iridium arsenide (IrAs) [P6_3/mmc], at the lattice parameters of CoAs
functional: r²SCAN+rVV10
DOS near E_F (about ±0.2 eV): 0.383 states/eV per atom
average Fermi velocity: 8.919 10⁵ m/s

Ge3Sn [C2/m], +3% shear strain between [001] and [010]
functional: GGA-PBEsol
DOS near E_F (about ±0.2 eV): 0.104 states/eV per atom
E_strain: 2.453 meV atom⁻¹
shear stress: 1.003 GPa

Hf2NbN3 [P-3m1], on the lattice of Hf2ZrN3
functional: GGA-PBE
DOS near E_F (about ±0.2 eV): 0.341 states/eV per atom
orientationally averaged unscreened plasma frequency: 7.631 eV
ħω_p,ab: 8.079 eV
c-axis Drude plasma frequency: 6.643 eV
ρ × λ (directional average): 7.494 10⁻¹⁶ Ω m²
ρ_0λ within the basal plane: 6.583 10⁻¹⁶ Ω m²

intermetallic CoNi4Cu5 [P-6m2], biaxially strained by -1.5% in the (0001) plane
functional: r²SCAN
remark: doubtful
DOS near E_F (about ±0.2 eV): 1.032 states/eV per atom

bcc indium metal
functional: WC
DOS near E_F (about ±0.2 eV): 0.449 states/eV per atom
average Fermi velocity: 15.15 10⁵ m/s

rubidium gallium telluride (RbGaTe2) [P6_3/mmc]
functional: GGA-PBEsol
remark: doubtful
DOS near E_F (about ±0.2 eV): 0.216 states/eV per atom

iron cobalt germanide (FeCoGe2) [P2_1]
functional: DFT-LDA
remark: doubtful
DOS near E_F (about ±0.2 eV): 0.556 states/eV per atom
spin polarization near the Fermi level: -57.04 %

IPPdPt [P3m1], at the lattice parameters of PdPtAsI
functional: GGA-PBE
DOS near E_F (about ±0.2 eV): 0.696 states/eV per atom